intermetallic MgLa2Sn9 [P4/mmm], lead-for-tin substitution (Pb_Sn) (site 3 of 4), 1 in 18; rev-vdW-DF2; DOS within ~0.4 eV of EF: 0.525 states/eV per atom
La4PtSeS2 [P2/m], bromine-for-sulfur substitution (Br_S) (site 1 of 2), 1 in 8; DFT-HSE06; DOS within ~0.4 eV of EF: 0.487 states/eV per atom
TiTaAlC [P-6m2]; v2-sregTM; DOS within ~0.4 eV of EF: 0.335 states/eV per atom
scandium platinum silicide ScPt5Si [P4/mmm], neutral interstitial platinum (Pt_i), 28-atom cell; TM; DOS within ~0.4 eV of EF: 0.415 states/eV per atom